(11-20) LuPtP surface (space group P-6m2), 8.1 Å slab by HSE06 => electron work function 4.01 eV
LaNiCuGa (space group R3m), (11-20) surface, 8.4 Å film by PBEsol => electron work function 3.78 eV
(1 1 0) Co$_{2}$CuAl$_{3}$ surface (space group P4/mmm), 6.0 Å slab by HSE06 (remark: doubtful) => electron work function 4.83 eV
(1 1 0) MgPdAu$_{6}$ surface (space group Fmmm), 11.7 Å slab by r²SCAN => electron work function 4.89 eV